Computed values

compound  case  method  remark  onset of the O K-edge absorption (where the cross-section reaches 0.25 Mb) [eV]  centroid of the O K-edge absorption (over 528 to 548 eV) [eV]  peak energy of the O K-edge absorption (the only peak) [eV]
amorphous In-Ga-Zn oxide (In:Ga:Zn = 1:1:2)  O atom (neighbours Ga at 1.86 Å (which has 4 O), In at 2.08 Å (5 O), In at 2.09 Å (5 O)), defect-free, quenched sample 3, 1 eV broadening, energy scale calibrated to ZnO's measured peak  LAK with a full core hole on r²SCAN geometries  such values missed their lab check; a learned potential made the glass  532.31  538.13  533.9